ZrRh8 [I4/mmm, tetragonal]
functional: PET-OMat-S (machine-learned potential)
Hill-averaged shear modulus G_H: 110.1 GPa
E_Hill: 283.3 GPa
elastic constant C11: 390.6 GPa
elastic constant C12: 101.7 GPa
elastic constant C13: 171.6 GPa
elastic constant C33: 318.5 GPa